Simulation summary

Formula & Symmetry & Case & Theory & Remark & Result \\
\hline
SiMe4 adsorbed on Ir(111), with a quarter layer of O in fcc hollows (2×2) & - & coverage 0.98 per nm², intact & r2SCAN+rVV10 & - & net Bader charge on the adsorbate 0.16 e; work function change on adsorption -0.82 eV \\
pristine Mo(110) & - & Mo(CO)6 adsorbed on a full inhibitor layer of pyridine (bound by pyridine → C5H4N* + ½ H2; 4.6 per nm²), less one molecule per cell,, 1.54 nm² of surface per supercell & transition-state theory on r2SCAN+rVV10 & not checked against measurements; it binds more strongly between the inhibitors; with estimated vibrations & Arrhenius activation energy of molecular desorption (250 °C) 0.40 eV; log10 of the prefactor of molecular desorption in s⁻¹ (250 °C) 16.4; log10 of the rate constant of molecular desorption in s⁻¹ (150 °C) 11.6; log10 of the rate constant of molecular desorption in s⁻¹ (250 °C) 12.6 \\
tetragonal dimolybdenum nitride & I4$_{1}$/amd, no. 141 & Ta dissolved, Δμ$_{i}$ ≤ 0 and vacancy E$_{f}$ ≥ 0 as the only bounds on the rich limits, no limits from other compounds & optB86b-vdW on r2SCAN geometries & not checked against measurements; the host's order may not be its lowest; the perfect host can distort, which makes this less sure; the whole cell distorts, so it may depend on the cell's size; a lower, rearranged form of the interstitial may be missing; this route is in doubt & equilibrium activation energy of diffusion as an interstitial, from its most stable site (Mo-rich) 8.30 eV; equilibrium activation energy of diffusion as an interstitial, from its most stable site (N-rich) 8.56 eV \\
fourth transition state in the aqueous cleavage of the Si-F bond of Si(OSiH3)3-F (a cluster model of fluorinated SiO2) by water & - & 3 further explicit waters, in pure water, associative path; at this point: Si-F breaks and 2 H transfers & ωB97M-V/SMD//B3LYP-D4 & - & Si-F Wiberg bond order (bond to the leaving group) 0.35; intrinsic atomic orbital charge on the central Si 1.89 e; intrinsic atomic orbital charge on the leaving F -0.60 e \\
clean ruthenium (0001) surface & - & ordered monolayer of the alkyne C8H6 (R-C≡CH → RCC* + ½ H2, R = phenyl), Γ = 3.97 molecules nm⁻², 2/cell & BEEF-vdW on rev-vdW-DF2 geometries & this kind of calculation missed its lab check; such changes were mostly too negative & change in work function on coating -1.06 eV \\
tetragonal (P42/nmc) ZrO2 with Ge on 12.5% of the cation sites, with the dopants filling adjacent cation planes in turn, normal to the polar phase's b axis & - & stress-free, Zr28Ge4O64 cell & DFT (LDA) & the same calculation in r2SCAN+rVV10 missed its lab check; the monoclinic phase is strongly distorted & energy relative to the monoclinic phase -35.2 meV per formula unit \\
substitutional lanthanum at the Hf site in the 180° polarization domain wall lying on (010) in Pca2_1 HfO$_{2}$ & - & tetragonal order retained and polar layers in registry across the DW, defect charge -1, site (0, 0, 0) of the nonpolar reference cell, 1 defect/53 Å² of DW, DW propagation by intra-tetrahedral O displacement & HSE06 on r2SCAN+rVV10 geometries & not checked against measurements & barrier for the same area of wall without the defect 0.254 eV \\
initially bare Ni(100), after adsorbing 4.2 N per nm² & - & 0.96 nm² cell & rev-vdW-DF2//r2SCAN+rVV10 & its electronic state is in doubt; r2SCAN+rVV10 missed its lab check on level shifts & work function 5.44 eV; change in work function from the unmodified surface 0.25 eV \\
tetragonal (P42/nmc) HfO2 with Cd on 6.25% of the cation sites and compensating vacancies on 3.12% of the O sites & - & stress-free, one quasi-random Hf30Cd2O62 cell & DFT (LDA) & the same calculation in r2SCAN+rVV10 missed its lab check; the tetragonal cell is distorted, and is tetragonal only on average & mean static permittivity (at fixed strain) 26.5; lowest principal static permittivity (at fixed strain) 23.3; middle principal static permittivity (at fixed strain) 27.0; highest principal static permittivity (at fixed strain) 29.3 \\
α-quartz SiO2 & P3221 & C on O's site, charge +2, C1 symmetry & RPBE at r2SCAN's lattice & further local modes may be missing & bond length C-O (at the defect) 1.280 Å \\
tetragonal ditantalum silicide & I4/mcm, no. 140 & orientation-averaged, single crystal, diffuse surface scattering (p = 0) & RPBE + a Boltzmann size-effect model & not checked against measurements; its bulk resistivity comes from a calculation that missed its lab check & thin-film resistivity at 295 K (5 nm thick) 58.0 μΩ cm; thin-film resistivity at 295 K (10 nm thick) 49.0 μΩ cm; thin-film resistivity at 295 K (20 nm thick) 44.6 μΩ cm; thin-film resistivity at 295 K (50 nm thick) 42.1 μΩ cm \\
electron-attachment-induced fragmentation of vapor-phase GaCl$_{2}$Br into GaCl$_{2}$⁻ and neutral Br & - & - & ωB97M-V//ωB97X-D3(BJ) & not checked against measurements & thermochemical threshold energy at 0 K 0.35 eV \\
α-AlF3(01-12) at its fivefold site & - & reaction Al* + 3 F* + 2 THF(g) → Al vacancy + AlF3(THF)2(g) at a top Al atom (originally bonded to 5 F), 1.92 nm² cell & RPBE//r2SCAN+rVV10 & not checked against measurements & overall reaction energy per atom removed 1.83 eV \\
the gas-phase dissociative ionization e⁻ + AsS2 → AsS⁺ + S + 2 e⁻ & - & - & B2GP-PLYP-D3(BJ)//ωB97X-D3(BJ) & not checked against measurements & thermochemical threshold energy at 0 K 10.40 eV \\
aqueous half-reaction [Cu(C2H7NO)2(H2O)2]²⁺ + e⁻ ⇌ [Cu(C2H7NO)2]⁺ + 2 H2O & - & ligand, in any protonation state: ethanolamine & PBE0-D3(BJ)/SMD//B3LYP-D4 with no outer waters and a literature proton hydration energy & the same calculation in ωB97M-V/SMD missed its lab check; the method's mean absolute error on like measurements is 0.38 V & standard reduction potential vs SHE 0.35 V \\
an isolated pair of neutral He and Cu atoms & - & lowest electronic state found, positive if the Cu end is positive & scalar-relativistic r2SCAN & - & dipole moment (2 Å apart) -1.27 D; dipole moment (2.2 Å apart) -0.97 D; dipole moment (2.4 Å apart) -0.72 D; dipole moment (2.6 Å apart) -0.52 D; dipole moment (2.8 Å apart) -0.38 D \\
monoclinic IGZO & P2/m, no. 10 & Co$_{Ga}$ defect, ordered cations, spin moment of 3 μB in the +1 charge state and 4 μB in the 0 charge state & HISS & the spin is unsure & mass-weighted displacement ΔQ between the charge states (+1/0) 1.95 amu^½ Å; largest displacement of an atom between the charge states (+1/0) 0.19 Å \\
reaction Ni(CH2CHCH2)* + H* → Ni* + CH3CHCH2* on Ni-terminated δ-Ni2Si(100) (axes b < a < c) & - & - & harmonic transition-state theory on RPBE//rev-vdW-DF2 & the saddle is only one stage's, and another may be higher; DFT didn't follow the whole path & log10 of the forward rate constant in s⁻¹ (200 °C, per site at unit coverages) 7.8; log10 of the forward rate constant in s⁻¹ (300 °C, per site at unit coverages) 8.7; log10 of the forward rate constant in s⁻¹ (400 °C, per site at unit coverages) 9.3; log10 of the backward rate constant in s⁻¹ (300 °C, per site at unit coverages) 5.5 \\
reaction Ru(dmbd)(CO)3* → Ru(CO)3* + dmbd* on Ru/Si-terminated CsCl-type RuSi(110) & - & dmbd: 2,3-dimethylbutadiene & harmonic transition-state theory on rev-vdW-DF2 & this method missed its lab check on barriers; the path may rise further; only an estimate, as no saddle converged & log10 of the forward rate constant in s⁻¹ (200 °C) 5.1; log10 of the forward rate constant in s⁻¹ (300 °C) 6.3; log10 of the forward rate constant in s⁻¹ (400 °C) 7.1; log10 of the backward rate constant in s⁻¹ (300 °C, per site at unit coverages) -7.9; log10 of the reaction probability per collision from the gas (300 °C) -4.6 \\
monoclinic hafnium oxide & - & Mo$_{i}$ defect, charge -3, spin 1/2, about C1 symmetry, nucleus: Hf with 7 O at 2.10 to 2.28 Å and 1 Mo at 2.55 Å, 2.55 Å from the atom with the most spin & DFT-HSE06 & hardly checked against measurements for such a metal; this charge is never the stable one; the orbital term is left out, and may be large; the isotropic part lacks core polarization & principal ¹⁷⁷Hf hyperfine value (smallest in size) 31.4 MHz; principal ¹⁷⁷Hf hyperfine value (middle in size) 38.1 MHz; principal ¹⁷⁷Hf hyperfine value (largest in size) 53.6 MHz \\
an isolated pair of neutral Ni and W atoms & - & lowest electronic state found, relative to the separate atoms & scalar-relativistic CCSD(T) & not checked against measurements; lacks spin-orbit coupling, which matters here & interaction energy (1.3 Å apart) 27.35 eV; interaction energy (1.4 Å apart) 15.56 eV; interaction energy (1.5 Å apart) 8.516 eV; interaction energy (1.8 Å apart) 0.429 eV \\
reaction CCCC* → 2 C2* on Al-terminated γ-TiAl(110) & - & - & optB88-vdW//rev-vdW-DF2 & not checked against measurements & reaction energy (each species adsorbed separately) 0.03 eV \\
otherwise H-covered Si(001)-2×1 with rebonded SB steps & - & reaction SnCl4(g) → SnCl3* + Cl* (dissociative adsorption) at the two atoms of the upper terrace's last dimer (bare Si and bare Si), 4.73 nm² cell & r2SCAN+rVV10 & not checked against measurements; a bare dimer is flat rather than buckled in some state & reaction energy (from the separated reactants to the product) -3.15 eV \\
the gas-phase ion-pair formation e⁻ + Ir(OH) → Ir⁺ + OH⁻ + e⁻ & - & - & ωB97M-V//ωB97X-D3(BJ) & not checked against measurements; a ground state's spin is unsure & thermochemical threshold energy at 0 K 10.52 eV \\
C-doped puckered SnS monolayer, C on the S sublattice, free-standing & - & - & DFT-HSE06 & such sites, shapes and spins missed their lab check & net spin moment (charge +2) 0.0 μB; distance from the C atom to its nearest neighbour, S (charge +2) 1.83 Å; Bader charge of the C atom (charge +2) -0.81 e; net spin moment (charge +1) 1 μB; distance from the C atom to its nearest neighbour, S (charge +1) 1.77 Å; Bader charge of the C atom (charge +1) -1.08 e \\
indium phosphide & - & C$_{In}$ defect, neutral charge state, spin S = 1/2, off-site relaxation of carbon & HSE06 (partly with r2SCAN force constants) + T-matrix and Boltzmann transport & the same calculation in r2SCAN missed its lab check; leaves out scattering by the defect's spin or reorientation & lattice thermal conductivity at 300 K (1e17 defects/cm³) 71.3 W/(m K); lattice thermal conductivity at 300 K (1e18 defects/cm³) 68.2 W/(m K); lattice thermal conductivity at 300 K (1e19 defects/cm³) 51.1 W/(m K); lattice thermal conductivity at 300 K (1e20 defects/cm³) 23.4 W/(m K); lattice thermal conductivity at 300 K (1e21 defects/cm³) 9.48 W/(m K) \\
(021) TB in monoclinic ZrO$_{2}$ & - & - & DFT-r2SCAN & not checked against measurements; a lower structure may exist; may depend on the cell's size & work of separation 2.27 J/m² \\
a-InGaZnO (In:Ga:Zn = 1:2:1) & - & In atom (neighbours O at 2.11, 2.11, 2.13 and 2.17 Å; H at 1.88 Å; nearest metal Ga at 3.06 Å; 1.88 Å from the defect) at an O vacancy holding one H (charge +1; as H on metal; the missing O was bonded to 2 In and 1 Ga; nearest metals In at 2.0 Å, In at 2.1 Å, Ga at 3.0 Å, In at 3.3 Å and Zn at 3.3 Å) & DFT-r2SCAN & not checked against measurements; a learned potential made the glass; without the cell's charged background, about 0.2 eV higher per unit of positive charge; with the core hole its sign may differ & initial-state In 1s binding-energy shift (relative to its element's mean in the defect-free film) 0.26 eV; initial-state In 1s binding-energy shift (relative to the same atom without the defect) 0.43 eV \\
reactant complex of the gas-phase oxidative addition Rh(MeCp) + H2O → RhH(MeCp)(OH) & - & triplet state & ωB97X-D3(BJ) & - & entropy at 298 K and 1 bar relative to the separated reactants -117.0 J/(mol K); total Hirshfeld charge on the first reactant's atoms -0.17 e; net spin population on the first reactant's atoms 1.96 \\
CH$_{3}$CCHCCH$_{3}$_ads → CH$_{3}$CCHCCH$_{2}$_ads + H_ads on aluminum-terminated RuAl(100) & - & - & rev-vdW-DF2 & - & C-H distance in the transition state (breaking bond) 1.81 Å; magnitude of the transition state's imaginary frequency (rigid slab) 756 cm-1; net Bader charge on the adsorbate in the transition state -2.40 e; zero-point correction to the forward barrier -0.15 eV \\
monoclinic Mo$_{3}$Y$_{2}$Si$_{4}$ & P2$_{1}$/c, no. 14 & r2SCAN-optimized geometry with lattice parameters c < a < b & r2SCAN + SOC + Boltzmann transport with a constant relaxation time & the same calculation in r2SCAN missed its lab check on Hall coefficients for a constant mean free path & ordinary weak-field Hall coefficient at 295 K (negative if electron-like) (averaged over directions) -13.5 ×10⁻¹⁰ m³/C \\
beta-Si3N4 & P63/m & Ti on Si's site, charge -1, spin 1/2, about Cs symmetry & DD-PBE0 on HSE06 geometries & - & net spin on all the N atoms 0.10 electrons; net spin on all the Si atoms 0.06 electrons; net spin on all the Ti atoms 0.84 electrons \\